the Σ29 (730)[001] symmetric tilt grain boundary in bcc Nb; DFT-r2SCAN (remark: may depend on the cell's size); minimum Nb-Nb distance: 2.55 angstrom